Computed values

crystal, symmetry, method, result
lutetium nickelate perovskite, No. 14, HSE06, net magnetization 0.2 μ_B/atom
ZrMo7, No. 229, r2SCAN, bulk modulus B 243 GPa